DFT results

- NbV₂Si (Ama2, No. 40), +1% isotropic strain within the (100) plane: r²SCAN maximum first-shell V–neighbour separation r_max 2.988 Å, strain perpendicular to the (100) plane -0.789 %